1. bcc V, Pb_V defect, 1 in 54: hybrid DFT (HSE06) (remark: doubtful) substitution energy E_sub -0.96 eV
2. Sn3Ge4Se2Te5 in Cm, Al_Sn defect (site 2 of 3), 1 in 9: DFT-PBEsol substitution energy E_sub 0.31 eV
3. Sb2Se2Te in R-3m, Br_Te defect, 1 in 7: r²SCAN+D3(BJ) substitution energy E_sub -0.45 eV
4. hcp Ru, Ir_Ru defect, 1 in 36: N12 (remark: doubtful: it includes the strain energy of another functional's geometry) substitution energy E_sub -0.23 eV